HSE run on wurtzite ZnO in P6_3mc, #186, fluorine at the oxygen position (F_O), in the q = +1 charge state finished: shortest F–Zn distance around F (×3) = 2.17 angstrom, k_stretch(F–Zn) for the 3 nearest Zn atoms = 0.6 eV/Å², F–Zn distance (4th nearest Zn atom) = 2.23 angstrom, F–Zn stretching force constant for the 4th nearest Zn atom = 0.0 eV/Å²